At the PBEsol on HSE06 geometries level, Sn on Si's site next to interstitial Cu in α-quartz SiO2 (P3221) (charge 0, spin 1/2, about C1 symmetry, nucleus: O with 2 Si at 1.61 to 1.62 Å, 3.2 Å from the atom with the most spin) (remark: this charge is never the stable one) shows an isotropic part of the ¹⁷O hyperfine tensor of -31.3 MHz, a ¹⁷O dipolar hyperfine coupling T (A∥ = a_iso + 2T) of -3.29 MHz, a ¹⁷O CQ of -5.30 MHz and a site spin magnetisation (Voronoi-cell integration) of 0.052 electrons.